[r²SCAN+rVV10] adsorbed rhodium cluster of 6 atoms on clean α-MoO₃(010), most stable three-dimensional or standing geometry (remark: an atom lies within the surface): r_min(Rh-Rh) within the cluster = 2.43 Å, minimum distance to surface O atoms = 1.98 Å, overall charge state of the cluster from Bader charge analysis = 3.09 e, Σm_Hirshfeld over the cluster atoms (spin only) = 0.9 Bohr magnetons, adhesion energy relative to the free cluster frozen in its supported geometry (positive = bound) = 10.19 eV
[r²SCAN+rVV10] a 5-atom Rh cluster on TiN(111), with a full layer of O in the places of the next N, and H on one O in three, lowest heaped or upright form (remark: an idealized termination): r_min(Rh-Rh) within the cluster = 2.35 Å, minimum distance to surface O atoms = 2.04 Å, overall charge state of the cluster from Bader charge analysis = 0.42 e, Σm_Hirshfeld over the cluster atoms (spin only) = 1.0 Bohr magnetons, adhesion energy relative to the free cluster frozen in its supported geometry (positive = bound) = 3.51 eV
[r²SCAN+rVV10] a 4-atom Rh cluster on monolayer WS2, lowest heaped or upright form: r_min(Rh-Rh) within the cluster = 2.55 Å, minimum distance to surface S atoms = 2.19 Å, overall charge state of the cluster from Bader charge analysis = 0.44 e, Σm_Hirshfeld over the cluster atoms (spin only) = 3.5 Bohr magnetons, adhesion energy relative to the free cluster frozen in its supported geometry (positive = bound) = 5.30 eV
[r²SCAN+rVV10] Rh_4 cluster on low-cristobalite SiO₂(101) with 4.9 single silanol groups per square nanometre, most stable three-dimensional or standing geometry (remark: may include a change of the surface itself): r_min(Rh-Rh) within the cluster = 2.37 Å, minimum distance to surface H atoms = 2.20 Å, overall charge state of the cluster from Bader charge analysis = 0.13 e, Σm_Hirshfeld over the cluster atoms (spin only) = 0.0 Bohr magnetons, adhesion energy relative to the free cluster frozen in its supported geometry (positive = bound) = 2.00 eV
[r²SCAN+rVV10] Rh2 cluster adsorbed on clean InP(110), putative ground state, reactive adsorption included (remark: an atom lies within the surface; it reacts with the surface, and a lower structure may well be missing): r_min(Rh-Rh) within the cluster = 2.74 Å, minimum distance to surface P atoms = 2.22 Å, overall charge state of the cluster from Bader charge analysis = -0.61 e, Σm_Hirshfeld over the cluster atoms (spin only) = 0.0 Bohr magnetons, adhesion energy relative to the free cluster frozen in its supported geometry (positive = bound) = 9.08 eV
[r²SCAN+rVV10] 4-atom Rh nucleus on a Ru(0001) substrate, most favorable lying-down configuration (remark: the program warned about an electronic state): r_min(Rh-Rh) within the cluster = 2.64 Å, minimum distance to surface Ru atoms = 2.50 Å, overall charge state of the cluster from Bader charge analysis = -0.53 e, Σm_Hirshfeld over the cluster atoms (spin only) = 1.9 Bohr magnetons, adhesion energy relative to the free cluster frozen in its supported geometry (positive = bound) = 13.33 eV
[r²SCAN+rVV10] Rh2 cluster adsorbed on clean TiC(100), most favorable lying-down configuration: r_min(Rh-Rh) within the cluster = 2.83 Å, minimum distance to surface C atoms = 1.94 Å, overall charge state of the cluster from Bader charge analysis = -0.26 e, Σm_Hirshfeld over the cluster atoms (spin only) = 0.0 Bohr magnetons, adhesion energy relative to the free cluster frozen in its supported geometry (positive = bound) = 7.43 eV
[r²SCAN+rVV10] a 2-atom Rh cluster on monolayer MoTe2, lowest heaped or upright form (remark: an atom lies within the surface): r_min(Rh-Rh) within the cluster = 2.59 Å, minimum distance to surface Mo atoms = 2.44 Å, overall charge state of the cluster from Bader charge analysis = -0.73 e, Σm_Hirshfeld over the cluster atoms (spin only) = 0.0 Bohr magnetons, adhesion energy relative to the free cluster frozen in its supported geometry (positive = bound) = 5.56 eV
[r²SCAN+rVV10] a 4-atom Rh cluster on W(110), lowest flat-lying form: r_min(Rh-Rh) within the cluster = 2.79 Å, minimum distance to surface W atoms = 2.44 Å, overall charge state of the cluster from Bader charge analysis = -2.49 e, Σm_Hirshfeld over the cluster atoms (spin only) = 0.0 Bohr magnetons, adhesion energy relative to the free cluster frozen in its supported geometry (positive = bound) = 21.53 eV
[r²SCAN+rVV10] a 4-atom Rh cluster on a free monolayer of MoS2, with one top S in 16 missing, lowest heaped or upright form: r_min(Rh-Rh) within the cluster = 2.46 Å, minimum distance to surface S atoms = 2.30 Å, overall charge state of the cluster from Bader charge analysis = 0.23 e, Σm_Hirshfeld over the cluster atoms (spin only) = 3.1 Bohr magnetons, adhesion energy relative to the free cluster frozen in its supported geometry (positive = bound) = 7.14 eV
[r²SCAN+rVV10] Rh_6 adsorbed on pristine rutile TiO₂(110), most stable three-dimensional or standing geometry (remark: depends on the slab's thickness): r_min(Rh-Rh) within the cluster = 2.32 Å, minimum distance to surface O atoms = 2.09 Å, overall charge state of the cluster from Bader charge analysis = 0.80 e, Σm_Hirshfeld over the cluster atoms (spin only) = 4.0 Bohr magnetons, adhesion energy relative to the free cluster frozen in its supported geometry (positive = bound) = 6.63 eV
[GGA-PBEsol] supported Rh_4 cluster on the θ-TaN(0001) surface with a complete NH layer in the next N positions, most favorable lying-down configuration (remark: a lower flat form between the capping groups may have been missed; an idealized termination): r_min(Rh-Rh) within the cluster = 2.31 Å, minimum distance to surface H atoms = 2.07 Å, overall charge state of the cluster from Bader charge analysis = -0.19 e, Σm_Hirshfeld over the cluster atoms (spin only) = 3.3 Bohr magnetons, adhesion energy relative to the free cluster frozen in its supported geometry (positive = bound) = 0.97 eV
[r²SCAN+rVV10] a 6-atom Rh cluster on Ir(111), lowest heaped or upright form (remark: the program warned about an electronic state): r_min(Rh-Rh) within the cluster = 2.52 Å, minimum distance to surface Ir atoms = 2.50 Å, overall charge state of the cluster from Bader charge analysis = 0.33 e, Σm_Hirshfeld over the cluster atoms (spin only) = 5.8 Bohr magnetons, adhesion energy relative to the free cluster frozen in its supported geometry (positive = bound) = 14.57 eV
[r²SCAN+rVV10] cluster of 5 Rh atoms on the clean W termination of WC(0001), most stable three-dimensional or standing geometry: r_min(Rh-Rh) within the cluster = 2.45 Å, minimum distance to surface W atoms = 2.48 Å, overall charge state of the cluster from Bader charge analysis = -2.09 e, Σm_Hirshfeld over the cluster atoms (spin only) = 1.5 Bohr magnetons, adhesion energy relative to the free cluster frozen in its supported geometry (positive = bound) = 16.86 eV
[r²SCAN+rVV10] 6-atom Rh nucleus on a Cu(111) substrate, most favorable lying-down configuration: r_min(Rh-Rh) within the cluster = 2.42 Å, minimum distance to surface Cu atoms = 2.48 Å, overall charge state of the cluster from Bader charge analysis = -0.68 e, Σm_Hirshfeld over the cluster atoms (spin only) = 3.8 Bohr magnetons, adhesion energy relative to the free cluster frozen in its supported geometry (positive = bound) = 13.01 eV
[r²SCAN+rVV10] Rh5 cluster adsorbed on clean ZrN(100), most favorable lying-down configuration: r_min(Rh-Rh) within the cluster = 2.87 Å, minimum distance to surface N atoms = 1.97 Å, overall charge state of the cluster from Bader charge analysis = -2.73 e, Σm_Hirshfeld over the cluster atoms (spin only) = 0.8 Bohr magnetons, adhesion energy relative to the free cluster frozen in its supported geometry (positive = bound) = 18.10 eV
[r²SCAN+rVV10] Rh4 cluster adsorbed on clean AlN(10-10), most stable three-dimensional or standing geometry: r_min(Rh-Rh) within the cluster = 2.38 Å, minimum distance to surface N atoms = 2.13 Å, overall charge state of the cluster from Bader charge analysis = -0.58 e, Σm_Hirshfeld over the cluster atoms (spin only) = 3.9 Bohr magnetons, adhesion energy relative to the free cluster frozen in its supported geometry (positive = bound) = 7.17 eV
[r²SCAN+rVV10] a 4-atom Rh cluster on monolayer 1T-PtSe2, lowest heaped or upright form: r_min(Rh-Rh) within the cluster = 2.49 Å, minimum distance to surface Se atoms = 2.34 Å, overall charge state of the cluster from Bader charge analysis = 0.30 e, Σm_Hirshfeld over the cluster atoms (spin only) = 3.5 Bohr magnetons, adhesion energy relative to the free cluster frozen in its supported geometry (positive = bound) = 5.76 eV
[GGA-PBEsol] 2-atom Rh cluster on the Rh(111) surface, most favorable lying-down configuration: r_min(Rh-Rh) within the cluster = 2.46 Å, minimum distance to surface Rh atoms = 2.44 Å, overall charge state of the cluster from Bader charge analysis = 0.01 e, Σm_Hirshfeld over the cluster atoms (spin only) = 0.0 Bohr magnetons, adhesion energy relative to the free cluster frozen in its supported geometry (positive = bound) = 7.28 eV
[r²SCAN+rVV10] 3-atom Rh cluster on the bare, p(2×2)-reconstructed Ge(100) surface with buckled dimers, putative ground state, reactive adsorption included (remark: may include a change of the surface itself; an atom lies within the surface; it reacts with the surface, and a lower structure may well be missing): r_min(Rh-Rh) within the cluster = 2.74 Å, minimum distance to surface Ge atoms = 2.25 Å, overall charge state of the cluster from Bader charge analysis = -1.53 e, Σm_Hirshfeld over the cluster atoms (spin only) = 0.0 Bohr magnetons, adhesion energy relative to the free cluster frozen in its supported geometry (positive = bound) = 13.20 eV
[r²SCAN+rVV10] a 3-atom Rh cluster on bare α-Al2O3(0001), lowest flat-lying form (remark: the flat form isn't level): r_min(Rh-Rh) within the cluster = 2.33 Å, minimum distance to surface O atoms = 2.23 Å, overall charge state of the cluster from Bader charge analysis = -0.13 e, Σm_Hirshfeld over the cluster atoms (spin only) = 4.9 Bohr magnetons, adhesion energy relative to the free cluster frozen in its supported geometry (positive = bound) = 3.93 eV
[r²SCAN+rVV10] 6-atom Rh nanocluster on ML h-BN, most favorable lying-down configuration: r_min(Rh-Rh) within the cluster = 2.34 Å, minimum distance to surface N atoms = 2.09 Å, overall charge state of the cluster from Bader charge analysis = 0.18 e, Σm_Hirshfeld over the cluster atoms (spin only) = 3.9 Bohr magnetons, adhesion energy relative to the free cluster frozen in its supported geometry (positive = bound) = 1.77 eV
[GGA-PBEsol] cluster of 5 Rh atoms on the clean β-Mo₂N(001) surface, most favorable lying-down configuration: r_min(Rh-Rh) within the cluster = 2.72 Å, minimum distance to surface N atoms = 1.92 Å, overall charge state of the cluster from Bader charge analysis = -2.25 e, Σm_Hirshfeld over the cluster atoms (spin only) = 0.0 Bohr magnetons, adhesion energy relative to the free cluster frozen in its supported geometry (positive = bound) = 21.45 eV
[r²SCAN+rVV10] a 5-atom Rh cluster on bare GaN(10-10), lowest flat-lying form: r_min(Rh-Rh) within the cluster = 2.33 Å, minimum distance to surface N atoms = 1.96 Å, overall charge state of the cluster from Bader charge analysis = 0.12 e, Σm_Hirshfeld over the cluster atoms (spin only) = 2.8 Bohr magnetons, adhesion energy relative to the free cluster frozen in its supported geometry (positive = bound) = 11.86 eV